Simulation summary

According to r²SCAN, Er3GaS6 [Cmc21] has a shear modulus G of 35 GPa and an E-modulus of 91 GPa. At the r²SCAN level, Hg2Cd2ZnTe5 [I-4m2] shows a shear modulus G of 15 GPa and an E-modulus of 41 GPa. According to r²SCAN, orthorhombic BaFeN$_{2}$ [Cmce] has a shear modulus G of 25 GPa and an E-modulus of 68 GPa. According to r²SCAN, B1 yttrium phosphide has a shear modulus G of 64 GPa and an E-modulus of 156 GPa. According to r2SCAN+rVV10, cubic Pb$_{3}$SnTe$_{4}$ [Pm$\bar{3}$m] has a shear modulus G of 28 GPa and an E-modulus of 70 GPa. At the r²SCAN level, distorted infinite-layer CaFeO$_{2}$ shows a shear modulus G of 44 GPa and an E-modulus of 115 GPa. According to r²SCAN, Fe6Ga2Al [C2/m] has a shear modulus G of 57 GPa and an E-modulus of 153 GPa. At the r2SCAN+U level, α-sodium manganese dioxide shows a shear modulus G of 70 GPa and an E-modulus of 172 GPa.